First-principles data

HSE06 predicts that oxygen-vacancy–hydrogen complex near the interface of an amorphous La2O3 film on amorphous SiO2 (1.8 Å into the a-La2O3 from interface 1) (remark: one site in one model; the glass itself may hold the carrier; this method missed its lab check) has a transition level above valence band of amorphous La2O3 (+1/0) of 4.17 eV.

HISS gives oxygen-vacancy–hydrogen complex near the interface of an amorphous La2O3 film on amorphous HfO2 (0.5 Å into the a-HfO2 from interface 1) (remark: one site in one model; the glass itself may hold the carrier; the same calculation in HSE06 missed its lab check) a transition level above valence band of amorphous La2O3 (+1/-1) of 4.84 eV.